| Crystal | Symmetry | Method | Heat of formation [eV/atom] |
|---|---|---|---|
| monoclinic Zn2As3Br | C2/c | HSE | -0.40 |